First-principles data

| Crystal | Case | Method | Remark | Stable charge across the gap of Si [e] |
|---|---|---|---|---|
| Si dangling bond (backed by two O and one Si) with added CH3 near the interface of SiO2 on Si(110) | 1.4 angstroms inside the SiO2 (amorphous) from interface 1 | HISS | one site in one model; shallow levels aren't counted; a lower structure may be missing | 0.00 |